compound	symmetry	case	functional	specific surface energy [J/m^2]
RhBaGe3(100) slab	#107	6.8 Å film	GGA-PBEsol	0.93
Al2GeTe(110) slab	#122	10.5 Å film	HSE	0.65